{"formula": "cadmium copper titanium selenide CdCuTiSe4", "sg": "I-4", "xc": "TM", "density of states N(E) averaged over approximately EF ± 0.2 eV [states/eV per atom]": 0.704}
{"formula": "Ti-Ni-Zn compound TiNiZn5", "sg": "P4/mmm", "case": "+1.6% biaxial strain in the (001) plane", "xc": "DFT (PBEsol)", "density of states N(E) averaged over approximately EF ± 0.2 eV [states/eV per atom]": 0.419, "average in-plane stress (tensile positive) [GPa]": 1.267}